First-principles data

* V_O–H complex near the a-HfO$_{2}$/a-InGaZnO$_{4}$ interface, 1.0 Å into the amorphous InGaZnO4 from interface 1: HSE06 hybrid DFT (remark: one site in one model; includes a wider rearrangement of the stack; a lower structure may be missing; the passivant doesn't stay bonded at the defect; not checked against measurements) energy to release H to an interstitial site 5.8 Å into amorphous InGaZnO$_{4}$, Fermi level at the VBM of amorphous InGaZnO$_{4}$ -0.03 eV, E$_{B}$, positive when bound, relative to interstitial H 5.8 Å deep in amorphous InGaZnO$_{4}$, E$_{F}$ at the centre of the amorphous InGaZnO$_{4}$ gap -0.03 eV, hydrogen binding energy with respect to interstitial H 5.8 Å into amorphous InGaZnO$_{4}$ (positive = bound), Fermi level at the conduction-band minimum of amorphous InGaZnO$_{4}$ -0.03 eV